1. α-cristobalite SiO2(101) with 4.9 single silanols per nm², reaction O-SiH2(NEt2)* + NH2 → O-SiH2(NEtCHMe)* + NH3 (hydrogen abstraction by a radical; following O-H* + SiH2(NEt2)2 → O-SiH2(NEt2)* + HNEt2; the grafted Si is bonded to one O of the surface), 1.63 nm² cell: rev-vdW-DF2//r2SCAN+rVV10 (remark: not checked against measurements; no other adsorption site was searched) binding energy of the reactant to the surface (negative if bound) -0.18 eV
2. wurtzite AlN (P6_3mc, no. 186), Zn dopant on an Al site (Zn_{Al}), net spin 1 μB at charge 0 and 0 μB at charge -1: DFT (r2SCAN) (remark: such barriers missed their lab check, and real ones can be far lower) Marcus-theory energy barrier to hole capture, initial charge -1 0.00 eV
3. substitutional V at the Mo site in freestanding monolayer 2H-MoS2 under 4% biaxial tensile strain: dielectric-dependent range-separated hybrid r2SCAN (remark: a charge is only barely stable) most positive stable charge state 1 e, lower end of the range of stable charges -1 e
4. Si(100)-2×1:H, with a single H on every dimer atom, reaction Hf(NEtMe)4 → Hf(NEtMe)3* + NEtMe* (opening one of the surface's Si-Si bonds; Hf(NEtMe)4 = tetrakis(ethylmethylamido)hafnium), 1.18 nm² cell, gas at 10 Pa: transition-state theory on optB88-vdW//r2SCAN+rVV10 (remark: r2SCAN+rVV10 missed its lab check on sticking probabilities; crowded by its periodic images; the product can fall back, so it assumes a further step that takes 1 s; with estimated vibrations) log10 of the site-normalised net rate (s⁻¹) at 150 °C, parallel reactions not considered -10.4, log10 of the site-normalised net rate (s⁻¹) at 250 °C, parallel reactions not considered -11.5, log10 of the site-normalised net rate (s⁻¹) at 350 °C, parallel reactions not considered -12.2, log10 of the site-normalised net rate (s⁻¹) at 450 °C, parallel reactions not considered -12.7
5. solid Ga(NMe3)H3, molecular crystal, space group R3: PBE0-D4//rev-vdW-DF2 (remark: the same calculation in rev-vdW-DF2 missed its lab check on differences between like compounds) static sublimation energy without vibrational contributions 67.6 kJ/mol, Δ_subH at 298 K 62.7 kJ/mol, DFT-D4 dispersion term in the electronic sublimation energy 53.7 kJ/mol
6. NiSi(010) (clean surface, Pnma indexing, b = shortest axis), C atom (bonded to H and 2 C; one of 4 alike) of intact adsorbed benzotriazole, coverage 0.89 per nm²: r2SCAN on r2SCAN+rVV10 geometries (remark: the thin slab distorts; the surface is metastable, as it has a lower form) initial-state Bader charge of C (no core hole) -0.07 e, Bader charge on core-ionised C, counting the hole's positive charge -1.25 e, Bader electrons gained by the adsorbate upon core-hole creation (overestimates the charge transfer) 0.62, spread of initial-state C 1s binding-energy shifts over like sites (maximum minus minimum) 0.24 eV
7. isolated Ti adatom on one pseudomorphic Ti layer grown on Ta(110): RPBE (remark: the same calculation in r2SCAN+rVV10 missed its lab check on metal adatoms; functionals disagree on its spin; the added element's arrangement is assumed) adsorption energy relative to the free atom (negative = bound) -3.624 eV
8. acetylacetone (enol) adsorbed on W(110), with half a layer of O in threefold hollows (2×1), coverage 0.88 per nm², intact: r2SCAN+rVV10 shortest O-W bond length between adsorbate and surface 2.09 Å, shortest C-W bond length between adsorbate and surface 2.35 Å, largest-magnitude change in C-O bond length on adsorption (signed) 0.206 Å, largest change in C–C bond distance upon adsorption 0.132 Å, largest-magnitude change in O-H bond length on adsorption (signed) -0.062 Å
9. 3C-SiC (F-43m), K on Si's site: DD-RSH-CAM no-phonon line energy for hole trapping by the defect in charge state 0 1.54 eV, Franck-Condon shift d_FC for capture of a hole by a center of charge 0 0.16 eV, peak photon energy emitted if hole capture by the 0 charge state is radiative 1.37 eV, full width at half maximum of the emission band at 300 K for hole capture at charge 0 0.22 eV
10. Ge-I, Al on a lattice site (Al_{Ge}), in its lowest form at each charge: DD-r2SCAN triply degenerate eigenvalue of the elastic dipole tensor (q = -1, E_F = E_v, > 0 for dilatation of the crystal) 1.2 eV
11. water attack on cluster-modeled InP (In(OH)2(H2O)-PH2) with In-P bond rupture in aqueous solution, 2 further explicit waters, in pure water, hydrolysis: ωB97M-V/SMD//B3LYP-D4 (remark: this method missed its lab check; includes the metal's uptake of water; the metal may hold too few waters) G_rel of the reactant complex (RC) at 25 °C, with the infinitely separated reactants set to zero 0.0 kJ/mol, G(TS1) − G(separated reactants) for H transfer at 25 °C 95.0 kJ/mol, free-energy change at 25 °C from the separated reactants to the intermediate with the bond unbroken and no new group besides water on the metal 34.8 kJ/mol, ΔG‡(TS2) with respect to the separated reactants for In–P bond scission at 25 °C 43.4 kJ/mol, Gibbs free energy of the product complex relative to the separated reactants at 25 °C 41.9 kJ/mol
12. non-crystalline In2O3, In atom (bonded to 5 O at 2.09 to 2.17 Å) (the higher in coupling of 2 such), defect-free, quenched sample 3: r2SCAN with semicore states (remark: such values missed their lab check, which had only other elements; a learned potential made the glass) nuclear quadrupole interaction constant C_Q(¹¹⁵In) 139 MHz
13. gaseous PtF4: PBE0-D3(BJ) (remark: spin-orbit coupling is treated only roughly) min. d(Pt-F) (central atom–ligand) 1.811 Å, longest Pt-F bond length, centre to ligand 1.865 Å, q_IAO of the central Pt 1.81 e, central-atom Pt charge from Bader charge analysis 1.94 e
14. wurtzite AlN with Sc on 50% of the cation sites, with the dopants confined to every second basal plane, stress-free, Al24Sc24N48 cell, single domain: hybrid DFT (HSE06) elastic stiffness C11 283 GPa, elastic stiffness C12 125 GPa, elastic stiffness C13 133 GPa, elastic stiffness C33 200 GPa, elastic stiffness C44 78 GPa
15. gaseous ScH2, name: scandium dihydride: ωB97M-V//ωB97X-D3(BJ) (remark: not checked against measurements; spin-contaminated) vertical EA 0.60 eV, adiabatic electron affinity E_ea 0.65 eV, vertical photodetachment energy of the anion 0.70 eV
16. dissociation of MoO2* into MoO* and O* on Si-terminated hexagonal MoSi2(10-11): optB88-vdW//rev-vdW-DF2 (remark: the same calculation in rev-vdW-DF2 missed its lab check) E_a from the adsorbed reactant 0.88 eV
17. TaB2 (P6/mmm), H migration by the interstitial mechanism, no tunneling, in the fastest direction, within the (001) plane: RPBE + harmonic transition-state theory on rescaled r2SCAN geometries and vibrations (remark: not checked against measurements; the real crystal is probably full of vacancies, unlike this ideal one; most of the impurity would be trapped at vacancies, so a measured diffusivity would be lower) log₁₀[D(100 °C)/(m² s⁻¹)] -12.1, log₁₀[D(400 °C)/(m² s⁻¹)] -9.6, log₁₀[D(800 °C)/(m² s⁻¹)] -8.5, activation energy for diffusion from the Arrhenius slope at 400 °C 0.41 eV, common logarithm of the diffusion frequency factor D₀ in m²/s at 400 °C -6.5
18. α-GeTe, Sc dopant on a Ge site (Sc_{Ge}), with the pure elements as reservoirs: rev-vdW-DF2 with HSE06 band edges (remark: not checked against measurements) formation energy (E_F = E_g/2) -2.06 eV, favored charge state for the Fermi level at the gap center 1 e
19. gold film strained to the in-plane lattice constant of monolayer WS2: r2SCAN+rVV10 epitaxial strain vs. relaxed fcc (111) of the film material (tension > 0) 9.3 %
20. a-Si3N4 slab terminated by NH2 (4.3 nm⁻²) and NH (4.3 nm⁻²), (tert-butyl)(dimethylamino)dimethylsilane adsorbed, 1.16 nm² cell, gas at 10 Pa: transition-state theory on HSE06-D3(BJ)//r2SCAN+rVV10 (remark: not checked against measurements; one patch of a glass that a learned potential made; the slab has a lower form) log10 θ_eq of the intact molecule at 250 °C, neglecting reactions -7.8
21. bare Cu(111), reaction OctSH → C8H17S* + H* (by S-H scission; OctSH = 1-octanethiol), 1.48 nm² cell, gas at 10 Pa: transition-state theory on optB88-vdW//r2SCAN+rVV10 (remark: r2SCAN+rVV10 missed its lab check on sticking probabilities; assumes that the H is carried off) log10 of the site-normalised net rate (s⁻¹) at 150 °C, parallel reactions not considered 4.3, log10 of the site-normalised net rate (s⁻¹) at 250 °C, parallel reactions not considered 4.3, log10 of the site-normalised net rate (s⁻¹) at 350 °C, parallel reactions not considered 4.2, log10 of the site-normalised net rate (s⁻¹) at 450 °C, parallel reactions not considered 4.1
22. diamond (C), Mo on a lattice site (Mo_{C}), net spin 1 μB at charge +1 and 2 μB at charge 0: DFT (r2SCAN) (remark: such energies were too low in their lab check) E_em^vert (e⁻ capture, initial q = +1) 3.94 eV, vertical optical ionization energy, electron to the conduction band, initial charge state 0 4.14 eV, E_em^vert (h⁺ capture, initial q = 0) 0.22 eV, vertical hole photoionization energy of the defect in charge state +1 0.42 eV
23. gas-phase dissociative ionization e⁻ + SiEtF → SiEt + F⁺ + 2 e⁻: CCSD(T)//ωB97X-D3(BJ) (remark: not checked against measurements) E_th (thermochemical, 0 K) 23.63 eV
24. In-Ga-Zn oxide (amorphous, 5:1:6 metal atomic ratio), In atom (bonded to 4 O and 1 H; to 5 O without the defect; 2.15 Å from the defect) at an O vacancy holding one H (charge +1; as H on metal; the missing O was bonded to 2 In and 2 Zn; nearest metals Zn at 1.9 Å, In at 2.0 Å, In at 2.2 Å, Zn at 2.4 Å and Zn at 3.0 Å): DFT (r2SCAN) (remark: not checked against measurements; a learned potential made the glass; without the cell's charged background, about 0.2 eV higher per unit of positive charge; with the core hole its sign may differ) initial-state In 1s core-level binding energy shift relative to the In average in the defect-free film 0.78 eV, initial-state contribution to the In 1s binding energy shift, referenced to the same atom with no defect present 0.46 eV
25. an isolated pair of neutral N and Cl atoms, lowest electronic state found, relative to the separate atoms: scalar-relativistic CCSD(T) (remark: not checked against measurements) pair interaction energy at an interatomic distance of 0.1 Å 8948.8 eV, pair interaction energy at an interatomic distance of 0.125 Å 6293.5 eV, pair interaction energy at an interatomic distance of 0.15 Å 4662.2 eV, pair interaction energy at an interatomic distance of 0.2 Å 2805.6 eV, pair interaction energy at an interatomic distance of 0.25 Å 1794.3 eV, pair interaction energy at an interatomic distance of 0.3 Å 1192.1 eV
26. cyclo[C(CH2CH3)CH2CH2CH2CH] adsorbed on Si-terminated IrSi(011) (axes b < a < c): rev-vdW-DF2 ΔZPE_ads 0.02 eV, net QTAIM charge on the adsorbate -1.14 e, adsorption-induced work function change at a coverage of one adsorbate per 1.57 nm² -0.26 eV, largest harmonic frequency of the adsorbed species 3002 1/cm
27. polar orthorhombic (Pca21) ZrO2 with Ge on 6.25% of the cation sites, (111) film at +1% biaxial strain, one quasi-random Zr30Ge2O64 cell, single domain, axis 1 the long one and 3 along the polarization as counted from fluorite: DFT (r2SCAN) (remark: not checked against measurements) e33 piezoelectric coefficient -1.88 C/m2, e31 piezoelectric coefficient -2.89 C/m2, e32 piezoelectric coefficient -2.14 C/m2, e15 piezoelectric coefficient -0.54 C/m2, e24 piezoelectric coefficient 0.97 C/m2
28. wurtzite BeO (P63mc), S on O's site: DFT (r2SCAN) number of unpaired electrons per defect of charge +4 0.0, number of unpaired electrons per defect of charge +3 1, number of unpaired electrons per defect of charge +2 0.0, number of unpaired electrons per defect of charge +1 1, number of unpaired electrons per defect of charge 0 0.0, number of unpaired electrons per defect of charge -2 0.0
29. AlH3F* + RuOF3* → RuHOF3* + AlH2F* on Ru(0001): harmonic transition-state theory on rev-vdW-DF2 (remark: this method missed its lab check on barriers; the path may rise further; only an estimate, as no saddle converged) log10 of the forward rate constant in site⁻¹ s⁻¹ at 200 °C and unit coverages 2.6, log10 of the forward rate constant in site⁻¹ s⁻¹ at 300 °C and unit coverages 4.4, log10 of the forward rate constant in site⁻¹ s⁻¹ at 400 °C and unit coverages 5.7, log10 of the site-normalized backward rate constant in s⁻¹ at unit coverages, 300 °C 8.2
30. COOH* → CO* + OH* on Si-terminated Mo5Si3(110): harmonic transition-state theory on r2SCAN+rVV10//rev-vdW-DF2 (remark: the same calculation in rev-vdW-DF2 missed its lab check on barriers) 200 °C forward rate constant, log10(k/s⁻¹) 8.6, 300 °C forward rate constant, log10(k/s⁻¹) 9.5, 400 °C forward rate constant, log10(k/s⁻¹) 10.1, log10 of the site-normalized backward rate constant in s⁻¹ at unit coverages, 300 °C -1.0
31. trigonal Ta2N (P-31m, no. 162), r2SCAN structure: hybrid DFT (HSE06) Sharvin conductance per unit area through the (0001) plane 0.610 ×10¹⁵ S/m², Sharvin conductance per unit area through the (10-10) plane 0.332 ×10¹⁵ S/m², Sharvin conductance per unit area through the (11-20) plane 0.340 ×10¹⁵ S/m², Sharvin conductance per unit area through the (10-11) plane 0.468 ×10¹⁵ S/m²
32. wurtzite ZnO, F interstitial (F_{i}), charge -1, no free-carrier scattering, 1e20 defects/cm³: PBEsol (partly with r2SCAN force constants) + T-matrix and Boltzmann transport (remark: the same calculation in r2SCAN missed its lab check on dopants that give free carriers; the defect's scattering is probably a little low) average defect scattering rate of 1.5 THz phonons from the force-constant difference alone 2.1 ns⁻¹, average defect scattering rate of 2 THz phonons from the force-constant difference alone 6.2 ns⁻¹, average defect scattering rate of 3 THz phonons from the force-constant difference alone 40 ns⁻¹, average defect scattering rate of 4 THz phonons from the force-constant difference alone 55 ns⁻¹